[DFT-HSE06] KCaF3 (space group Pm-3m): computed minimum direct band gap = 8.495 eV [lab value: KCaF3 (Pnma): band gap 10.86 eV]
[DFT-PBEsol] Cl6K2W (space group Fm-3m): volume = 25.2 Å^3/atom